Computed values

According to SevenNet-l3i5 (machine-learned potential), the lutetium carbide Lu4C3 in I-43d, cubic has a lowest optical phonon at the zone centre (negative if imaginary) of 75.09 cm⁻¹.

According to WC, intermetallic CaPtLi2 in P4/mmm, tetragonal has a density of states within about 0.2 eV of the Fermi level of 0.332 states/eV per atom.

According to PBEsol, the silver zinc oxide Ag2ZnO4 in I41/a, tetragonal (remark: without LO-TO splitting) has a highest zone-center phonon frequency of 597 cm⁻¹.

At the HISS+SOC level, intermetallic Ta3Pd in Pm-3n, cubic shows a density of states within about 0.2 eV of the Fermi level of 0.751 states/eV per atom.

At the r2SCAN+D3(BJ) level, Na2PtSe2 in Cmc21 shows a mean electronic relative permittivity of 6.589 and a long-wavelength refractive index (mean over directions) of 2.567.

At the HISS level, the beryllium zinc sulfide BeZn4S5 in I-4m2, tetragonal shows an elastic Debye temperature of 414.4 K.

At the SCAN level, Heusler AlPd2Zr (under biaxial strain of +2% in the (001) plane) shows a volume of 16.5 Å³ per atom.

At the MACE-MPA-0 (machine-learned potential) level, the indium telluride In2Te in P-3m1, trigonal shows a formation energy of -0.23 eV per atom. Experiment gives In2Te (phase not stated) a formation enthalpy of -19 kcal/mol (298 K).

According to r2SCAN, FNa2O2Rh in P-3m1, trigonal has a computed smallest direct gap of 2.083 eV.

At the MS1 level, InCu4Sn in F-43m shows a formation energy of -0.01 eV per atom.

According to HSE06+D3(BJ), Pt2S4Se2Sn in P3m1, trigonal has a volume of 19.4 Å³ per atom.

According to HISS, intermetallic TiNb5 in P-6m2, hexagonal has a bulk modulus of 166 GPa.